Calculated properties

According to N12-SX, an atomically thin sheet of HfZrTi2Se8 has an electron affinity (EA) of 5.0 eV.
At the PET-OMat-S (machine-learned potential) level, V2SiGe [No. 26] shows a ΔE_f of -0.2 eV per atom.
At the HISS level, Nb3Mo3SnGe [R3] shows an average DOS within approximately ±0.2 eV of the Fermi level of 0.277 states/eV per atom.
At the r²SCAN level, TiMoNiRu5 [No. 25] (in the unit cell of TiMoNiAl5) shows a calculated VBM–CBM gap of 0.0 eV.